Calculated properties

one-shot HSE06 on r2SCAN+rVV10 orbitals and geometries gives a t-ZrO₂ (101) slab in vacuum (P42/nmc, 6 cation layers) (indexed using lattice constants 3.6 × 3.6 × 5.2 Å, uncoated, 1 V_O and 2 Zr-site Nd per lateral cell of 45 Å², dopants confined to the outermost cation plane) (remark: the same calculation in r2SCAN+rVV10 missed its lab check; the doped film is only metastable with the dopants in the middle; includes a rearrangement of a face with the dopants in the middle) a Nd dopant segregation energy from the center of the film (negative favors segregation) of -0.826 eV per Nd.